Computed values

Calculations on the (010) BNi2Pt surface (Cmcm, #63) (8.3 Å thick) with MS0 (remark: doubtful: it includes the strain energy of another functional's geometry) yield a surface energy of 2.1 J m⁻².
Calculations on the (010) surface of AgF2 (Pbcn) (10.6 Å film) with AM05 (remark: doubtful: it includes the strain energy of another functional's geometry) yield a surface energy of 0.8 J m⁻².
With PBEsol, we obtain for a (010)-oriented surface of TlF (thallium fluoride) (Pmmn, #59) (13.3 Å thick) a surface energy of 0.2 J m⁻².
With HSE06, we obtain for the (010) GeIrP surface (Pmn21, #31) (10.8 Å thick) a surface energy of 2.4 J m⁻².
With HSE06, we obtain for the (101) Co7Mn3 surface (P4/mmm, #123) (7.2 Å thick) (remark: not the ground state; doubtful: it includes the strain energy of another functional's geometry) a surface energy of 2.0 J m⁻².
With EAM (force field), we obtain for the (0001) Ta5W2 surface (R-3m, #166) (19.5 Å thick) a surface energy of 2.7 J m⁻².
With r2SCAN+rVV10, we obtain for the (11-20) CNNb2Ta2 surface (P3m1, #156) (7.8 Å thick) a surface energy of 3.5 J m⁻².
Calculations on the (010) surface of Al5As3Sb2 (Imm2) (10.4 Å film) with r2SCAN yield a surface energy of 0.7 J m⁻².
With HSE06, we obtain for the (100) As2BaFeMn surface (I-4m2, #119) (3.9 Å thick) (remark: doubtful: it includes the strain energy of another functional's geometry) a surface energy of 0.7 J m⁻².
With PBEsol, we obtain for the (001) NaO2Tl surface (I41/amd, #141) (9.4 Å thick) a surface energy of 0.9 J m⁻².
With r2SCAN+rVV10, we obtain for the (100) CaGa3Rh surface (I4mm, #107) (6.3 Å thick) a surface energy of 1.2 J m⁻².
With SevenNet-l3i5 (machine-learned potential), we obtain for the (110) AlNi2Ta surface (Fm-3m, #225) (8.4 Å thick) a surface energy of 1.7 J m⁻².
Calculations on the (10-10) CuTe2Zr6 surface (P-62m, #189) (6.6 Å thick) with optPBE-vdW (remark: doubtful: it includes the strain energy of another functional's geometry) yield a surface energy of 1.3 J m⁻².
With HSE06, we obtain for the (010) surface of Ba2ThCu2S5 (C2/m) (6.1 Å film) a surface energy of 0.9 J m⁻².
Calculations on the (11-20) F6ReZn surface (R-3, #148) (12.9 Å thick) with HISS (remark: doubtful: it includes the strain energy of another functional's geometry) yield a surface energy of 0.8 J m⁻².
Calculations on the (10-10) Mg2Pd2Sc surface (P-3m1, #164) (11.7 Å thick) with HISS (remark: doubtful: it includes the strain energy of another functional's geometry) yield a surface energy of 1.2 J m⁻².